Computed values

We ran DFT-LDA on Cd$_{3}$Se$_{2}$Te(010) (Imm2) (t$_{film}$ = 6.6 Å) and found that its CBM depth below vacuum is 4.35 eV.

We ran DFT (PBEsol) on RbICl(100) (P$\bar{1}$) (t$_{film}$ = 9.1 Å) and found that its CBM depth below vacuum is 3.38 eV.

We ran HSE06 hybrid DFT on cubic Zr$_{2}$C(001) (t$_{film}$ = 4.7 Å) and found that its CBM depth below vacuum is 3.37 eV.

When the (100) surface of MgCdZn4O6 (C2/m) (13.0 Å film) is calculated with r2SCAN meta-GGA, the CBM depth below vacuum is 4.26 eV.

When Rb$_{3}$OI(11$\bar{2}$0) (P6$_{3}$/mmc) (t$_{film}$ = 7.7 Å) is calculated with DFT-LDA, the CBM depth below vacuum is 1.60 eV.

We ran r2SCAN meta-GGA on a slab cut parallel to the (11$\bar{2}$0) plane of NaAcTe$_{2}$ (approximately 9 Å thick, {110} in cubic notation, with lanthanum replacing the outermost actinium) and found that its CBM depth below vacuum is 2.87 eV.

We ran DFT (PBEsol) on Sr$_{3}$Cd$_{2}$P$_{4}$(010) (C2/m) (t$_{film}$ = 6.4 Å) (remark: doubtful: the cells may differ in a second way, such as a distortion that only some of them made, so their differences needn't come from the stated change) and found that its CBM depth below vacuum is 3.32 eV.

We ran SCAN+rVV10 on YbBr$_{2}$(001) (Pnnm) (t$_{film}$ = 10.6 Å) (remark: 4f levels left out) and found that its CBM depth below vacuum is 1.99 eV.

When the (11-20) surface of KScS2 (R-3m) (9.5 Å film) is calculated with HISS, the CBM depth below vacuum is 2.13 eV.

When an isolated sheet of RhTeBr (P2$_{1}$/m) (4-layer stack) is calculated with DFT-LDA, the CBM depth below vacuum is 5.57 eV.

We ran DFT-LDA on CdAs$_{2}$(001) (P4$_{1}$2$_{1}$2) (t$_{film}$ = 15.4 Å) and found that its CBM depth below vacuum is 3.85 eV.

We ran HISS on the (100) surface of UO3 (P212121) (10.4 Å film) and found that its CBM depth below vacuum is 3.96 eV.